First-principles data

Crystal & Case & Method & Remark & co-adsorption energy of the two reactant molecules (negative if bound) [eV] \\
\hline
amorphous Si2N2O with 1.7 NH2, 3.4 OH and 3.4 NH per nm² & etch step (*N)(*O)2Si(NH2) + HF(g) + NH3(g) → (*N)(*O)SiF(NH2) + *OH + NH3(g) (HF breaking the Si-O back bond, with NH3 as the proton's relay), at the Si that starts bonded to O at 1.63, O at 1.64, N at 1.71 and N at 1.72 Å, whose 1.63 Å bond breaks, 1.18 nm² cell & HSE06-D3(BJ)//r2SCAN+rVV10 & not checked against measurements; a proton is already shared or passed in the adsorbed state; one patch of a glass that a learned potential made; one site of one small amorphous model; other bonds change too; the surface is metastable, as it has a lower form & -1.60 \\